{"formula": "Nb-V-In compound NbV2In3", "sg": "C2/m, No. 12", "xc": "r²SCAN", "lowest optical phonon at the zone centre (negative if imaginary) [cm⁻¹]": 100.7}
{"formula": "2H-WSe2", "case": "+2.25% shear strain between [1-100] and [11-20]", "xc": "rVV10", "energy relative to the unstrained cell [meV/atom]": 2.334, "shear stress [GPa]": 1.555}
{"formula": "VAu3S2Te2", "sg": "Cmm2, No. 35", "xc": "PBEsol", "mean electron effective mass [electron masses]": 1.56}
{"formula": "thallium lithium cadmium oxide TlLiCd3O4", "sg": "Cm, No. 8", "case": "on the lattice of CsLiCd3O4", "xc": "MACE-MPA-0 (machine-learned potential)", "remark": "without LO-TO splitting", "highest zone-center phonon frequency [cm⁻¹]": 451}
{"formula": "sodium gold hydride Na2AuH5", "sg": "I4mm, No. 107", "xc": "PBEsol+D3", "formation energy [eV per atom]": -0.2}
{"formula": "gallium aluminum antimonide GaAl2Sb3", "sg": "P3m1, No. 156", "case": "at 4 GPa", "xc": "RS-DDH", "calculated smallest direct gap [eV]": 1.258}
{"formula": "CrB-type TaB", "case": "+0.8% biaxial strain in the (001) plane", "xc": "MACE-MPA-0 (machine-learned potential)", "energy relative to the unstrained cell [meV/atom]": 2.933, "mean in-plane stress, positive in tension [GPa]": 5.092}
{"formula": "silver zinc indium selenide AgZnInSe3", "sg": "Cm, No. 8", "xc": "r²SCAN", "volume [Å³ per atom]": 26}